First-principles data

Q: What does r2SCAN with semicore states give for an O atom (bonded to 1 In, 1 Ga and 2 Zn at 1.82 to 2.30 Å) in amorphous 1:2:1 indium-gallium-zinc oxide (defect-free, quenched sample 2) (remark: such values missed their lab check; a learned potential made the glass)?
A: The quadrupole coupling C_Q of ¹⁷O is -3.45 MHz.

Q: What does DD-PBE0 on HSE06 geometries give for a carbon atom occupying a nitrogen lattice site paired with an aluminum-site vacancy in wurtzite aluminium nitride (charge -1, spin 1/2, about Cs symmetry, nucleus: N with 4 Al at 1.88 to 1.90 Å, 2.91 Å from the atom with the most spin, mean of 2 alike) (remark: this charge is never the stable one)?
A: The isotropic ¹⁴N hyperfine coupling a is 3.37 MHz, the axial ¹⁴N hyperfine coupling b (A∥ = a + 2b) is 2.13 MHz, the quadrupole coupling eQVzz/h of ¹⁴N is -0.05 MHz and the net spin on the atom (in its Voronoi cell) is 0.036 electrons.

Task: estimate the detailed balance with unit sticking on RPBE//rev-vdW-DF2 result for CH2C(OH)CHCO/Ru(0001) (remark: the same calculation in rev-vdW-DF2 missed its lab check on binding energies).
Answer: log10 of the desorption rate constant in s⁻¹ (200 °C) 1.8, log10 of the desorption rate constant in s⁻¹ (300 °C) 4.9 and log10 of the desorption rate constant in s⁻¹ (400 °C) 7.1

Task: estimate the r2SCAN-D4//ωB97X-D3(BJ) result for the gas-phase dissociative ionization e⁻ + InCpMe2 → InMe2 + Cp⁺ + 2 e⁻ (remark: not checked against measurements).
Answer: thermochemical threshold energy at 0 K 10.63 eV

Task: estimate the harmonic transition-state theory on RPBE//rev-vdW-DF2 result for H loss from adsorbed CH2NH2 to give CHNH2* and H* on β-Mo2N(001) with Mo/N termination.
Answer: log10 of the backward rate constant in s⁻¹ (300 °C, per site at unit coverages) 7.0

Task: estimate the r2SCAN meta-GGA result for a Ga atom (bonded to 4 O; 2.71 Å from the defect) at interstitial H (charge -1; as a hydroxyl; nearest metals Zn at 2.4 Å, Ga at 2.6 Å, Ga at 2.7 Å, Zn at 3.0 Å and Ga at 3.0 Å) in amorphous 1:1:2 indium-gallium-zinc oxide (remark: such values missed their lab check; a learned potential made the glass; metals trap two of the electrons, and in HSE06 such forms are almost never as stable as charge +1).
Answer: quadrupole coupling C_Q of ⁷¹Ga -10.6 MHz and field-gradient asymmetry η 0.82

Q: What does LDA on rescaled PBEsol geometries give for the (2 2 -1) facet of tungsten silicide (C11b structure, unreconstructed, vicinal to (110), lowest-energy edge termination in PBEsol at midway chemical potentials, whose least coordinated atom is Si with 5 neighbours, with 1 more Si atom per period than the crystal and its terraces would have) (remark: not checked against measurements)?
A: The work function is 4.56 eV.

Task: estimate the LDA on r2SCAN+rVV10 geometries result for a shorted capacitor of tetragonal (P4mm) PbZr0.5Ti0.5O3 (001) between MoO2-ended SrMoO3(001) electrodes (17 cation planes thick, ending in PbO, ordered alloy, cubic perovskite SrMoO3 strained to fit the film, abrupt single-domain model) (remark: the same calculation in HSE06 missed its lab check; sensitive to spin; carriers spilled into the film in r2SCAN+rVV10, so barriers and fields reflect a pinned band edge, not the interface).
Answer: electron barrier (interface that the polarization points away from) 0.58 eV, electron barrier (interface that the polarization points toward) -0.38 eV, hole barrier (interface that the polarization points away from) 1.77 eV and hole barrier (interface that the polarization points toward) 2.74 eV

Task: estimate the r2SCAN with semicore states result for the 24 Zn atoms in amorphous InGaZnO4 (cooled at 3 K/ps) (defect-free, quenched sample 3) (remark: such values missed their lab check; a learned potential made the glass).
Answer: mean size of the quadrupole coupling C_Q of ⁶⁷Zn (over all) 25.0 MHz, mean size of the quadrupole coupling C_Q of ⁶⁷Zn (over the 18 bonded to 4 O) 25.9 MHz and mean size of the quadrupole coupling C_Q of ⁶⁷Zn (over the 6 bonded to 5 O) 22.1 MHz

Task: estimate the r2SCAN+rVV10 result for a free-standing ZrO2 slab (parent phase: monoclinic P21/c, orientation: (110), cation layers: 8) (with 3 HCl taken up on each face per 39 Å² cell) (remark: not checked against measurements; sensitive to the arrangement of H; the k-mesh can miss a band edge).
Answer: ionisation energy (mean of both faces) 8.17 eV, electron affinity (mean of both faces) 4.49 eV and calculated band gap (counting any surface states) 3.69 eV

Task: estimate the PBE0-D3(BJ) result for the gas-phase reaction SiI3CH2CHCH2 → CH2CHCH2I + SiI2 (remark: not checked against measurements).
Answer: reaction enthalpy at 298 K 271.2 kJ/mol and reaction entropy at 298 K and 1 bar 182 J/(mol K)

Task: estimate the rev-vdW-DF2//r2SCAN+rVV10 result for the etch step (*Si)2(*SiCl)SiCl + HCl(g) → (*Si)(*SiCl)SiCl2 + *SiH (HCl breaking the Si-Si back bond; biaxially strained by -2%) on Si(100)-(2×1), with one Cl on each dimer atom (1.14 nm² cell) (remark: not checked against measurements).
Answer: adsorption energy before reaction (negative if bound) -0.15 eV and reaction energy (from the separated reactants to the product) 0.27 eV

Task: estimate the PBEsol ΔSCF on r2SCAN+rVV10 geometries result for an O atom (in C2H5O3Zn; bonded to 2 O) of the adsorbed product of the step O-ZnEt* + O3 → O-Zn(CH2CH2-OOOH)* (earlier: ZnEt2 binds at O-H and loses Et as C2H6) on hydroxylated wurtzite ZnO(0001), with 5.6 bridging OH per nm² (coverage 0.92 per nm²) (remark: its lab check passed, but had no case like this; the slab has an unscreened polarization field; the slab's own field lowers the top's lines by roughly 0.2 eV against the substrate's; the product may have lower forms; less sure, as electrons probably drifted into a level that the hole pulls down).
Answer: core-level O 1s binding energy (from the vacuum level of the adsorbate-free surface, calibrated to one measured line) 538.16 eV and core-level O 1s binding-energy shift (relative to the substrate's own line) 4.64 eV

Q: What does RPBE//rev-vdW-DF2 give for NO on Si-terminated NiSi2(111) (remark: the same calculation in rev-vdW-DF2 missed its lab check; the surface itself rearranges)?
A: The adsorption energy (negative if bound) is -0.96 eV and the formation energy (against NH3(g), H2O(g) and H2(g)) is 3.14 eV.

Q: What does DFT-LDA give for monoclinic (P21/c) ZrO2 with Sr on 3.12% of the cation sites and compensating vacancies on 1.56% of the O sites (clamped to the polar phase's (001) plane at -3% biaxial strain, in its own lowest orientation, one quasi-random Zr31SrO63 cell) (remark: not checked against measurements)?
A: The energy relative to the polar Pca21 film is -12.7 meV per formula unit.

Task: estimate the r2SCAN meta-GGA result for wurtzite GaN with B on 16.7% of the cation sites ((0001) film at 0% biaxial strain, one quasi-random Ga40B8N48 cell, single domain) (remark: the same calculation in r2SCAN+rVV10 missed its lab check; functionals disagree widely).
Answer: piezoelectric constant d33,f of a clamped film (along its normal) 0.07 pm/V